Computed values

At the SCAN level, bismuth nickelate (BiNiO3) (No. 74) (remark: doubtful: it includes the strain energy of another functional's geometry) shows a relative energy E_rel (reference: R-3c structure) of -77.04 meV per atom.